DFT results

SrCaScAgTe4 in P2/m | DFT-r2SCAN (remark: doubtful: the cell and its end members may not have kept one structure) | energy relative to the composition-weighted average of Ca2ScAgTe4 and Sr2ScAgTe4 in their P2/m forms: -14.23 meV/atom